First-principles data

Task: estimate the HSE12s+SOC result for I₂Br (space group #5) (+3% uniaxial deformation along [010], cell otherwise fixed).
Answer: calculated band gap 1.93 eV

Task: estimate the LDA (VWN) result for NaCdIrH₆ (sodium cadmium iridium hydride) (space group #216).
Answer: calculated band gap 3.23 eV

Q: What does hybrid DFT (HSE06) give for intermetallic Ti₄Cd₃Hg (space group #139)?
A: The calculated band gap is 0.00 eV.

Q: What does hybrid DFT (HSE06) give for intermetallic Hf₄Nb₄AlIn (space group #65)?
A: The calculated band gap is 0.00 eV.

Q: What does HISS give for intermetallic Ca₂Al₃ (space group #71)?
A: The calculated band gap is 0.00 eV.

In the lab, CdSiP2 (chalcopyrite, I-42d) shows a band gap of 2.21 eV (300 K, pseudodirect, undoped).
Q: What does GW (G0W0@HSE06) give for CdSiP₂ (cadmium silicon phosphide) (space group #122) (at 0.5 GPa)?
A: The calculated band gap is 2.04 eV.

Q: What does GW (G0W0@HSE06) give for B2CS (space group I-42d)?
A: The calculated band gap is 2.58 eV.

Task: estimate the DFT (LDA) result for intermetallic RuCu₄Al₅ (space group #83).
Answer: calculated band gap 0.00 eV

Task: estimate the hybrid DFT (HSE06) result for Na₂BrCl (space group #123) (1:1 superlattice).
Answer: calculated band gap 5.83 eV

Q: What does HISS+SOC give for Ca4GeS5 (space group I4)?
A: The calculated band gap is 3.26 eV.

Task: estimate the TPSSh result for BSi₂P (space group #122).
Answer: calculated band gap 0.84 eV

When ZnSe0.5Te0.5 (alloy, F-43m) is measured, the band gap is 2.3 eV.
Task: estimate the hybrid DFT (HSE06) result for Zn₂SeTe (space group #156).
Answer: calculated band gap 1.56 eV

Task: estimate the DFT (r2SCAN) result for MgCd₂O₃ (magnesium cadmium oxide) (space group #9).
Answer: calculated band gap 1.05 eV

Task: estimate the PBEsol+D3 result for SnGe₃ (tin germanide) (space group #160) (biaxially strained by -0.5% in the (0001) plane).
Answer: calculated band gap 0.00 eV

Q: What does hybrid DFT (HSE06) give for Zn₅CdSSe₅ (space group #8) ([001]–[010] shear strain: +3.6%)?
A: The calculated band gap is 2.35 eV.

Task: estimate the DFT-PBEsol result for Re2NiSn3 (space group Cmmm).
Answer: calculated band gap 0.00 eV

Q: What does DFT-PBEsol give for intermetallic CdZrAg (space group #194)?
A: The calculated band gap is 0.00 eV.

Q: What does PBEsol+U give for ZnPb₂HgS₄ (zinc lead mercury sulfide) (space group #111) (using the ZnCd₂HgS₄ cell parameters)?
A: The calculated band gap is 0.18 eV.

Task: estimate the HSE06+D3 result for PtN2O2 (space group R-3m) (+1.5% biaxial strain in the (0001) plane).
Answer: calculated band gap 3.15 eV

Q: What does DFT (LDA) give for MoN₂F₄ (space group #2) (uniaxial [100] strain of -0.8%)?
A: The calculated band gap is 0.00 eV.

Task: estimate the hybrid DFT (HSE06) result for Ga₅N₄P (space group #44).
Answer: calculated band gap 0.63 eV

Task: estimate the hybrid DFT (HSE06) result for MoPtSe₄ (molybdenum platinum selenide) (space group #187).
Answer: calculated band gap 0.00 eV

Q: What does GW (G0W0@r²SCAN) give for Li2CaCd2Te4 (space group C2/m)?
A: The calculated band gap is 2.45 eV.

Task: estimate the M06-HF result for AlYLi₂SeS₃ (space group #6) (using the Li₂YScSeS₃ cell parameters).
Answer: calculated band gap 6.77 eV